r²SCAN run on In-Zn-O in the amorphous phase (In:Zn at. ratio 1:5), Zn atom (bonded to 4 O; 2.74 Å from the defect) at interstitial H (charge +1; as a hydroxyl; nearest metals Zn at 2.4 Å, Zn at 2.4 Å, Zn at 2.5 Å, In at 2.7 Å and Zn at 2.7 Å) (remark: not checked against measurements; a learned potential made the glass; without the cell's charged background, about 0.2 eV higher per unit of positive charge; with the core hole its sign may differ) finished: initial-state Zn 1s core-level shift (CLS) from the mean Zn binding energy in the defect-free film = -0.07 eV, change in the atom's initial-state Zn 1s binding energy on introducing the defect = 0.01 eV
r²SCAN run on amorphous InGaZnO_x (In/Ga/Zn molar ratio 2/1/3), Zn atom (bonded to 5 O; 3.37 Å from the defect) at an O vacancy holding one H (charge +1; as H on metal; the missing O was bonded to 1 In, 1 Ga and 2 Zn; nearest metals Zn at 1.8 Å, Zn at 1.9 Å, In at 2.2 Å, Ga at 2.3 Å and Zn at 3.4 Å) (remark: not checked against measurements; a learned potential made the glass; without the cell's charged background, about 0.2 eV higher per unit of positive charge; with the core hole its sign may differ) finished: initial-state Zn 1s core-level shift (CLS) from the mean Zn binding energy in the defect-free film = -0.19 eV, change in the atom's initial-state Zn 1s binding energy on introducing the defect = 0.09 eV
r²SCAN run on In-Zn-O in the amorphous phase (In:Zn at. ratio 1:1), Zn atom (bonded to 4 O; 2.84 Å from the defect) at an O vacancy holding one H (charge -1; as H on metal; the missing O was bonded to 1 In and 2 Zn; nearest metals Zn at 1.7 Å, Zn at 1.9 Å, In at 2.1 Å, Zn at 3.3 Å and Zn at 3.5 Å) (remark: not checked against measurements; a learned potential made the glass; it may ionize in a larger cell; metals trap two of the electrons, and in HSE06 such forms are almost never as stable as charge +1; without the cell's charged background, about 0.2 eV higher per unit of positive charge; with the core hole its sign may differ) finished: initial-state Zn 1s core-level shift (CLS) from the mean Zn binding energy in the defect-free film = -0.15 eV, change in the atom's initial-state Zn 1s binding energy on introducing the defect = 0.19 eV
r²SCAN run on amorphous-phase InGaZnO4, Zn atom (bonded to 4 O; 3.87 Å from the defect) at an O vacancy with one H 2.3 Å away (charge -1; as H on metal; the missing O was bonded to 1 In and 2 Ga; the metals nearest to the vacant site are Ga at 1.5 Å, Zn at 1.6 Å, Zn at 2.3 Å, Ga at 2.5 Å and Ga at 3.0 Å) (remark: not checked against measurements; a learned potential made the glass; metals trap two of the electrons, and in HSE06 such forms are almost never as stable as charge +1; without the cell's charged background, about 0.2 eV higher per unit of positive charge; with the core hole its sign may differ) finished: initial-state Zn 1s core-level shift (CLS) from the mean Zn binding energy in the defect-free film = 0.14 eV, change in the atom's initial-state Zn 1s binding energy on introducing the defect = 0.05 eV
r²SCAN run on amorphous InGaZnO_x (In/Ga/Zn molar ratio 2/3/1), Zn atom (bonded to 4 O; 2.93 Å from the defect) at an O vacancy holding one H (charge -1; as H on metal; the missing O was bonded to 3 In; nearest metals In at 1.8 Å, In at 2.3 Å, In at 2.5 Å, Zn at 2.9 Å and Ga at 3.0 Å) (remark: not checked against measurements; a learned potential made the glass; metals trap two of the electrons, and in HSE06 such forms are almost never as stable as charge +1; without the cell's charged background, about 0.2 eV higher per unit of positive charge; with the core hole its sign may differ) finished: initial-state Zn 1s core-level shift (CLS) from the mean Zn binding energy in the defect-free film = 0.38 eV, change in the atom's initial-state Zn 1s binding energy on introducing the defect = 0.17 eV
r²SCAN run on amorphous InGaZnO_x (In/Ga/Zn molar ratio 5/1/6), Zn atom (bonded to 4 O; 3.15 Å from the defect) at an O vacancy with one H 2.0 Å away (charge -1; as H on metal; the missing O was bonded to 1 In, 1 Ga and 1 Zn; the metals nearest to the vacant site are Zn at 1.6 Å, Ga at 1.7 Å, In at 2.3 Å, Zn at 3.4 Å and In at 3.4 Å) (remark: not checked against measurements; a learned potential made the glass; it may ionize in a larger cell; metals trap two of the electrons, and in HSE06 such forms are almost never as stable as charge +1; without the cell's charged background, about 0.2 eV higher per unit of positive charge; with the core hole its sign may differ) finished: initial-state Zn 1s core-level shift (CLS) from the mean Zn binding energy in the defect-free film = 0.01 eV, change in the atom's initial-state Zn 1s binding energy on introducing the defect = -0.11 eV
r²SCAN run on Ga-Zn-O in the amorphous phase (Ga:Zn at. ratio 1:5), Zn atom (bonded to 4 O; 2.44 Å from the defect) (the higher in shift of 2 such) at interstitial H (charge +1; as a hydroxyl; nearest metals Zn at 2.4 Å, Zn at 2.4 Å, Zn at 2.5 Å, Zn at 2.6 Å and Zn at 2.8 Å) (remark: not checked against measurements; a learned potential made the glass; includes a lasting rearrangement of the glass; without the cell's charged background, about 0.2 eV higher per unit of positive charge; with the core hole its sign may differ) finished: initial-state Zn 1s core-level shift (CLS) from the mean Zn binding energy in the defect-free film = 0.22 eV, change in the atom's initial-state Zn 1s binding energy on introducing the defect = 0.20 eV
r²SCAN run on amorphous InGaZnO_x (In/Ga/Zn molar ratio 4/2/3), Zn atom (bonded to 4 O; 3.70 Å from the defect) at an O vacancy holding one H (charge -1; as H on metal; the missing O was bonded to 1 In, 1 Ga and 2 Zn; nearest metals Zn at 1.6 Å, Ga at 1.7 Å, Zn at 2.0 Å, In at 2.6 Å and Zn at 3.2 Å) (remark: not checked against measurements; a learned potential made the glass; it may ionize in a larger cell; metals trap two of the electrons, and in HSE06 such forms are almost never as stable as charge +1; without the cell's charged background, about 0.2 eV higher per unit of positive charge; with the core hole its sign may differ) finished: initial-state Zn 1s core-level shift (CLS) from the mean Zn binding energy in the defect-free film = 0.10 eV, change in the atom's initial-state Zn 1s binding energy on introducing the defect = -0.03 eV
r²SCAN run on amorphous InGaZnO_x (In/Ga/Zn molar ratio 1/1/4), Zn atom (with a share of the trapped electrons; neighbours O at 2.04, 2.07 and 2.11 Å; nearest metal Zn at 2.67 Å; 1.57 Å from the defect) at an O vacancy with one H 3.4 Å away (charge -1; as H on metal; the missing O was bonded to 1 Ga and 2 Zn; the metals nearest to the vacant site are Zn at 1.6 Å, Zn at 1.7 Å, Zn at 2.1 Å, Zn at 2.2 Å and Zn at 3.3 Å) (remark: not checked against measurements; a learned potential made the glass; it may ionize in a larger cell; metals trap two of the electrons, and in HSE06 such forms are almost never as stable as charge +1; includes a lasting rearrangement of the glass; without the cell's charged background, about 0.2 eV higher per unit of positive charge; with the core hole its sign may differ) finished: initial-state Zn 1s core-level shift (CLS) from the mean Zn binding energy in the defect-free film = 0.64 eV, change in the atom's initial-state Zn 1s binding energy on introducing the defect = 0.82 eV
r²SCAN run on In-Zn-O in the amorphous phase (In:Zn at. ratio 1:3), Zn atom (bonded to 4 O; 3.73 Å from the defect) at an O vacancy (charge +2; the missing O was bonded to 1 In and 3 Zn; nearest metals Zn at 2.1 Å, Zn at 2.1 Å, In at 2.5 Å, Zn at 2.8 Å and In at 3.3 Å) (remark: not checked against measurements; a learned potential made the glass; without the cell's charged background, about 0.2 eV higher per unit of positive charge; with the core hole its sign may differ) finished: initial-state Zn 1s core-level shift (CLS) from the mean Zn binding energy in the defect-free film = 0.34 eV, change in the atom's initial-state Zn 1s binding energy on introducing the defect = -0.03 eV